Computed values

fluorinated rutile SnO2(110) with 4.7 terminal and 4.7 bridging F per nm², etch step *SnF2 + HCl(g) → *SnF2-Cl + H (on 1 O) (HCl splitting its H-Cl bond), at a site with one Sn that starts bonded to O at 2.02, O at 2.02, O at 2.03, O at 2.03, F at 2.08 and F at 2.08 Å, 1.29 nm² cell by transition-state theory on r2SCAN+rVV10 (remark: not checked against measurements; sensitive to the slab's thickness) → log10(r/s⁻¹) for barrier crossing per vacant site from the gas at 1 Torr and 25 °C -14.6, log10(r/s⁻¹) for barrier crossing per vacant site from the gas at 1 Torr and 250 °C -7.4, log10(r/s⁻¹) for barrier crossing per vacant site from the gas at 1 Torr and 600 °C -3.5
P-4m2 Si3Ge with 7.5×10²⁰ Zn atoms/cm³ occupying 6.25% of the Ge positions, ordered alloy, periodic array of neutral dopants, at the undoped r2SCAN lattice, no spin-orbit coupling by TASK on r2SCAN geometries (remark: not checked against measurements) → dopant-induced VB edge shift (host-core reference) 0.280 eV, spectral weight retained by the valence band edge 86 %, Zn character at the top of the valence band 7.0 %, doping-induced conduction band edge shift (aligned at the host cores) 0.110 eV, conduction-band-edge spectral weight after doping 96 %, CBM weight on Zn 1.7 %